1. bare (001) face of TiSi<sub>2</sub> in the C54 structure versus a-SiO<sub>2</sub> with an areal OH density of 4.1 nm⁻², initial uptake of bis(2,4-dimethylpentadienyl)ruthenium with no inhibitor, precursor gas at 10 Pa: transition-state theory on optB88-vdW//r2SCAN+rVV10 (no better than guessing on published processes) (remark: r2SCAN+rVV10 missed its lab check on sticking probabilities; first steps on ideal surfaces, not a film's selectivity; one patch of a glass that a learned potential made; the slab has a lower form; this approach missed its lab check on selectivity; uptake on SiO2 is rough; uptake on TiSi2(001) may be too high) log10(rate on TiSi<sub>2</sub>(001) / rate on SiO<sub>2</sub>) at 250 °C 4.6, log10(rate on TiSi<sub>2</sub>(001) / rate on SiO<sub>2</sub>) at 350 °C 4.3